Calculated properties

formula & space group & method & ΔH$_{f}$ [eV/atom] & expt. \\
\hline
Mn$_{2}$SnSb & Pmmn & r²SCAN & -0.1 & - \\
MnTi$_{2}$O$_{4}$ & P4$_{1}$ & r2SCAN+U & -2.9 & - \\
CsAuO$_{2}$ & Cmcm & HSE06+D3 & -0.7 & - \\
Ca$_{2}$MgN$_{2}$ & I4/mmm & GGA-PBE & -0.6 & - \\
CsLa$_{2}$GaO$_{5}$ & I4/mcm & HSE & -2.7 & - \\
U$_{3}$Ni$_{6}$Si$_{2}$ & Im$\bar{3}$m & r²SCAN & -0.4 & - \\
MnF$_{2}$ & P$\bar{3}$1m & r2SCAN+U & -2.9 & MnF2 (P42/mnm): formation enthalpy = -803 kJ/mol (298 K) \\
CsClO$_{4}$ & Pnma & r²SCAN & -0.8 & formation enthalpy = -103.86 kcal/mol (orthorhombic, 298 K) \\
ZrNbAl & P4/nmm & r²SCAN & -0.3 & - \\
Sr3Cu2AuAs3 & Cmcm & r2SCAN+rVV10 & -1.0 & - \\
KBS$_{2}$ & R$\bar{3}$c & r²SCAN & -1.0 & - \\
Ag$_{3}$FeCl$_{6}$ & R$\bar{3}$ & r2SCAN+rVV10 & -0.9 & - \\
LiCd$_{13}$Ti$_{6}$Cl$_{38}$ & P1 & r2SCAN+U+rVV10 & -1.5 & - \\
Gd$_{2}$AuAs$_{2}$ & P6$_{3}$/mmc & r²SCAN & -1.3 & - \\
SmGa$_{2}$Al$_{2}$ & I4/mmm & r²SCAN & -0.5 & - \\
NaMnSe$_{2}$ & P3m1 & r2SCAN+rVV10 & -0.8 & - \\
Ba$_{2}$UO$_{2}$(PO$_{4}$)$_{2}$ & C2/m & GGA-PBE & -2.9 & - \\
Ag$_{3}$SbS$_{4}$ & I$\bar{4}$2m & r2SCAN+rVV10 & -0.2 & - \\
NbMoO$_{5}$Cl & Pm & r2SCAN+rVV10 & -2.3 & - \\
Au$_{3}$InCl$_{6}$ & R$\bar{3}$ & HSEsol & -0.6 & - \\
Zn$_{3}$Mn$_{2}$F$_{12}$ & C2/m & r2SCAN+U+rVV10 & -2.6 & - \\
Ni$_{3}$Co$_{2}$MnO$_{8}$ & R$\bar{3}$m & r2SCAN+U & -1.4 & - \\
Rb$_{3}$Fe$_{4}$Cl$_{12}$ & R$\bar{3}$ & r2SCAN+U+rVV10 & -1.5 & - \\
Zr$_{2}$TiAg & P4/mmm & optB86b-vdW & 0.0 & - \\
AgCuF$_{6}$ & R$\bar{3}$ & r²SCAN & -1.4 & - \\
CsLaS2 & R-3m & HSE & -2.1 & - \\
TiIrP & P6$_{3}$mc & r²SCAN & -0.9 & - \\
Co$_{4}$Mn$_{11}$O$_{24}$ & Pmn2$_{1}$ & r2SCAN+U & -1.8 & - \\
LiCrS$_{2}$ & I4$_{1}$/amd & r2SCAN+rVV10 & -1.2 & - \\
BaEr$_{3}$O$_{4}$N & Cmc2$_{1}$ & GGA-PBE & -2.9 & - \\
La$_{2}$Mo$_{5}$N$_{9}$ & P4/mmm & r²SCAN & -0.8 & - \\
Ca$_{3}$FeRhO$_{6}$ & R$\bar{3}$c & r²SCAN & -2.4 & - \\